indium arsenide in F-43m, under (111)[11-2] shear, all other stress components relaxed by r2SCAN -> bond distance r_In–As (bond with the largest elongation, shear strain 17.5%) 2.667 Å, bond distance r_In–As (bond with the largest elongation, shear strain 21%) 2.674 Å, bond distance r_In–As (bond with the largest elongation, shear strain 24.5%) 2.683 Å, bond distance r_In–As (bond with the largest elongation, shear strain 28%) 2.692 Å, bond distance r_In–As (bond with the largest elongation, shear strain 31.5%) 2.703 Å, bond distance r_In–As (bond with the largest elongation, shear strain 35%) 2.713 Å